First-principles data

[LDA on r2SCAN+rVV10 geometries] freestanding Hf0.5Zr0.5O2 membrane with (-111) faces and 6 cation layers, derived from the monoclinic P21/c polymorph, Hf and Zr in alternate planes, bare, 2 Ga on Hf sites and 1 O vacancy per 44 Å² cell, dopants in the second cation layer (remark: not checked against measurements; includes a move of the O vacancy to the surface): solution energy (taking up β-Ga2O3 and giving off monoclinic HfO2) = 0.942 eV per Ga, change on doping in the vacuum-level step (face near the dopants minus far face) = -0.05 eV
[r2SCAN] amorphous In-Ga-Zn oxide (In:Ga:Zn = 1:4:1), Ga atom (bonded to 4 O; 3.60 Å from the defect) at interstitial H (charge -1; as a hydroxyl; nearest metals Ga at 2.2 Å, Ga at 2.7 Å, Ga at 2.7 Å, Ga at 2.8 Å and In at 3.0 Å) (remark: not checked against measurements; a learned potential made the glass; metals trap two of the electrons, and in HSE06 such forms are almost never as stable as charge +1; includes a lasting rearrangement of the glass; without the cell's charged background, about 0.2 eV higher per unit of positive charge; with the core hole its sign may differ): initial-state Ga 1s binding-energy shift (relative to its element's mean in the defect-free film) = -0.44 eV, initial-state Ga 1s binding-energy shift (relative to the same atom without the defect) = 0.01 eV
[PBEsol molecular dynamics] pristine W(100), one impact of a neutral 8 eV He atom, normal incidence, impact line 1.87 Å from a top W atom and 0.60 Å from another W atom 1.5 Å below the top, slab at 0 K (remark: not checked against measurements; the slab relaxed to another structure in this functional; one trajectory, not a mean): kinetic energy of the reflected He = 6.85 eV, share of its energy that the reflected He keeps = 85.7 %
[PBEsol] isolated Co adatom on Cu(111) whose top layer contains W at a fraction of 1/4 (remark: the same calculation in r2SCAN+rVV10 missed its lab check on metal adatoms; the adatom is metastable, as it's lower once it enters or rearranges the surface; functionals disagree on its spin; the added element's arrangement is assumed): adsorption energy from the free atom (negative if bound) = -4.523 eV
[harmonic transition-state theory on RPBE//rev-vdW-DF2] AlH3(N(CH3)3)* → AlH3* + N(CH3)3* on the Al-terminated NiAl(100) surface: log10 of the forward rate constant in s⁻¹ (200 °C) = 6.5, log10 of the forward rate constant in s⁻¹ (300 °C) = 7.9, log10 of the forward rate constant in s⁻¹ (400 °C) = 8.8, log10 of the backward rate constant in s⁻¹ (300 °C, per site at unit coverages) = 10.5, log10 of the reaction probability per collision from the gas (300 °C) = 0.0
[HSE06 on r2SCAN geometries] a-Ga-Zn-O (cation ratio Ga:Zn = 1:2), Zn atom (bonded to 4 O; 2.75 Å from the defect) at interstitial H (charge -1; as H on metal; nearest metals Zn at 1.7 Å, Ga at 1.7 Å, Ga at 2.7 Å, Zn at 2.8 Å and Zn at 3.1 Å) (remark: such values missed their lab check; a learned potential made the glass; usually not the lowest form at this charge): quadrupole coupling C_Q of ⁶⁷Zn = -20.5 MHz
[ωB97M-V//r2SCAN+rVV10] amorphous ZrF4, reaction Zr* + 4 F* + 2 HBr(g) → Zr vacancy + ZrF2Br2(g) + 2 HF(g) at a top Zr atom (originally bonded to 6 F), surface area of 1.39 nm² per cell (remark: r2SCAN+rVV10 missed its lab check on which materials etch; one site of one small amorphous model): overall reaction energy per atom removed = 3.40 eV
[HSE06 ΔSCF on r2SCAN+rVV10 geometries] hydroxyl-covered monoclinic ZrO2(001) with a bridging OH density of 7.5 × 10¹⁴ cm⁻², O atom (in C5H7O2; bonded to C, and to Zr of the surface) of reacted acetylacetone (enol) (split into C5H7O2 (on Zr) and H (on O)), adsorbed at a surface density of 0.93 × 10¹⁴ per cm² (remark: not checked against measurements; other products may be lower): core-level O 1s binding-energy shift (relative to O bonded to C in gaseous Hacac) = -0.97 eV
[ωB97X-D3(BJ)] ligand-exchange pathway from AlH(CH3)Cl + BH3 to AlH2Cl + BH2CH3 in the gas phase: reaction entropy at 298 K and 1 bar = 4.4 J/(mol K), zero-point contribution to the reaction enthalpy = 1.3 kJ/mol
[r2SCAN] a-Ga-Zn-O (cation ratio Ga:Zn = 5:1), O atom (bonded to 3 Ga at 1.81 to 1.94 Å), melt-quench model no. 5, without defects (remark: such values missed their lab check; a learned potential made the glass): quadrupole coupling C_Q of ¹⁷O = 5.01 MHz, field-gradient asymmetry η = 0.29
[PBEsol ΔSCF on r2SCAN+rVV10 geometries] Ir(111) surface with a 1/4 ML (2×2) oxygen overlayer in fcc hollow sites, surface Ir atom (bonded to 9 Ir, and to Cl and W of the adsorbate; 1.2 Å below the adsorbate-free surface's top heavy atom) beside reacted WOCl4 (split into Cl3OW (on Ir and O) and Cl (on Ir)), adsorbed at a surface density of 0.98 × 10¹⁴ per cm² (remark: its lab check passed, but had no case like this; other products may be lower): core-level Ir 4f7/2 binding energy (from the Fermi level, calibrated to one measured line) = 60.47 eV, core-level Ir 4f7/2 binding-energy shift (relative to the substrate's own line) = -0.34 eV
[harmonic transition-state theory on r2SCAN+rVV10//rev-vdW-DF2] the reaction SiH2Cl2* → SiH2Cl* + Cl* on Si-terminated MnP-type RhSi(011) (axes b < a < c) precovered with 4.4 PF3 per nm², 1.58 nm² cell (remark: the same calculation in rev-vdW-DF2 missed its lab check on clean surfaces' barriers): log10 of the forward rate constant in s⁻¹ (200 °C) = -3.2, log10 of the forward rate constant in s⁻¹ (300 °C) = -0.7, log10 of the forward rate constant in s⁻¹ (400 °C) = 1.1, log10 of the backward rate constant in s⁻¹ (300 °C, per site at unit coverages) = -4.8, log10 of the reaction probability per collision from the gas (300 °C, if the layer doesn't block it) = -13.8
[r2SCAN+rVV10 on r2SCAN geometries] amorphous SiO2 with 4.1 nm⁻² Si-CH3, one impact of a neutral 25 eV Kr atom, perpendicular incidence, aimed 0.1 Å off the highest Si atom, path 1.28 Å from H (1.7 Å above the top) and 1.40 Å from C (0.8 Å above the top), substrate at 0 K (remark: not checked against measurements; one trajectory, not a mean; a learned potential made the glass; too near zero to tell its sign): lasting energy change (of the relaxed slab and whatever left it, at rest, over the untouched slab and the free projectile) = 0.23 eV
[HSE06] corundum (aluminium oxide), complex formed by substitutional silicon on the aluminum site and substitutional germanium on the aluminum site (Si_Al–Ge_Al), charge +1, spin 1/2, about C1 symmetry, nucleus: Si with 6 O at 1.73 to 1.88 Å, part of the defect, 3.69 Å from the atom with the most spin (remark: this charge is never the stable one; the isotropic part lacks core polarization): principal ²⁹Si hyperfine value (smallest in size) = -14.2 MHz, principal ²⁹Si hyperfine value (middle in size) = -14.5 MHz, principal ²⁹Si hyperfine value (largest in size) = -16.7 MHz
[harmonic transition-state theory on RPBE//rev-vdW-DF2] the reaction Ti(N(CH3)2)3(Cp)* → Ti(N(CH3)2)3* + (Cp)* on Si-terminated C54-TiSi2(111) precovered with 7.7 CH3 per nm², 1.82 nm² cell (remark: the surface itself rearranges; an adsorbed state may be short-lived; only an estimate, as no saddle converged; may be too fast, as any rise to the separated fragments isn't counted; the reactant is unbound in this method, so this means little): log10 of the forward rate constant in s⁻¹ (200 °C) = -11.1, log10 of the forward rate constant in s⁻¹ (300 °C) = -6.7, log10 of the forward rate constant in s⁻¹ (400 °C) = -3.6
[r2SCAN with a full core hole] amorphous InGaZnO4 quenched at 270 K/ps, O atom (neighbours Ga at 1.83 Å (which has 4 O), Zn at 1.89 Å (4 O), Ga at 1.92 Å (5 O)), defect-free quenched configuration #8, spectral broadening 1 eV, measured ZnO peak used as the energy calibration standard (remark: not checked against measurements; a learned potential made the glass): peak cross-section of the O K-edge absorption (1st of 4 peaks) = 1.11 Mb, peak cross-section of the O K-edge absorption (2nd of 4 peaks) = 0.70 Mb, peak cross-section of the O K-edge absorption (3rd of 4 peaks) = 0.71 Mb, peak cross-section of the O K-edge absorption (4th of 4 peaks) = 0.43 Mb
[r2SCAN] indium(III) nitride in P63mc, WZ, (0001)[2-1-10] shear loading, other σij = 0: volume change (at 1.4% shear strain) = 0.0 %, volume change (at 3.5% shear strain) = 0.0 %, volume change (at 7% shear strain) = -0.2 %, volume change (at 10.5% shear strain) = -0.4 %, volume change (at 14% shear strain) = -0.7 %, volume change (at 17.5% shear strain) = -1.1 %
[HISS] substitutional B on the Ge site with added H near the GeO2/Ge(001) interface, 3.6 Å from interface 1 on the Ge side (remark: one site in one model; not checked against measurements): passivation reaction energy (negative if exothermic) exchanging atoms with H2 molecules (Fermi level at mid-gap of Ge) = 0.46 eV
[CCSD(T)//ωB97X-D3(BJ)] the gas-phase protolysis Nb(NH2)3F2 + NH3 → Nb(NH2)4F + HF (remark: the same calculation in ωB97M-V missed its lab check on transition metals' reaction enthalpies): reaction enthalpy at 298 K = 90.9 kJ/mol
[rev-vdW-DF2] 2×1-reconstructed (100) face of germanium with one hydrogen atom chemisorbed on every dimer atom, band of the rock of CH3 bonded to N (mixed with the N-C stretch of CH2 bonded to C and N; the higher in wavenumber of 2 such; 2 modes per cell) at the reacting site after the step Ge-H* + Hf(NEtMe)4 → Ge-Hf(NEtMe)3* + HNEtMe, in-plane cell area of 1.3 nm² (remark: the product may have lower forms): harmonic wavenumber (intensity-weighted mean) = 1218 cm-1
[ωB97M-V//ωB97X-D3(BJ)] gas-phase reaction CoCp(CO) + Si(OH)3(Si(OH)3) → Co(Si(OH)3)2Cp(CO), second reactant: a molecular model of an oxygen vacancy, which is an Si-Si bond; surface modeled: silica (remark: not checked against measurements): reaction enthalpy at 298 K = -164.4 kJ/mol, Gibbs energy of reaction at 100 °C and 1 bar = -77.4 kJ/mol, Gibbs energy of reaction at 200 °C and 1 bar = -54.0 kJ/mol, Gibbs energy of reaction at 300 °C and 1 bar = -30.8 kJ/mol, Gibbs energy of reaction at 400 °C and 1 bar = -7.6 kJ/mol
[rev-vdW-DF2] out-diffusion of H at the γ-TiAl(110) surface terminated by Al, indices of the four-atom cell, 1.5 H atoms/nm², from its most stable site 2.15 to 5 Å deep to that up to 2.15 Å deep (remark: not checked against measurements): overall barrier (without zero-point energy) = 0.55 eV, zero-point correction to the barrier = 0.05 eV, rate prefactor (300 °C) = 5.4e+12 s⁻¹
[HISS] O vacancy complexed with NH near the amorphous HfO2/monolayer WS2 interface, 1.1 angstroms inside the HfO2 (amorphous) from interface 1 (remark: one site in one model; the passivant doesn't stay bonded at the defect; the same calculation in HSE06 missed its lab check): transition level above valence band of monolayer WS2 (+2/0) = 0.97 eV
[HSE06 on r2SCAN geometries] a-Ga-Zn-O (cation ratio Ga:Zn = 1:1), O atom (bonded to 1 Ga and 2 Zn; 2.90 Å from the defect) at an O vacancy holding one H (charge +1; as H on metal; the missing O was bonded to 1 Ga and 2 Zn; nearest metals Zn at 1.7 Å, Zn at 2.0 Å, Ga at 2.9 Å, Ga at 3.0 Å and Ga at 3.4 Å) (remark: such values missed their lab check; a learned potential made the glass): quadrupole coupling C_Q of ¹⁷O = 5.05 MHz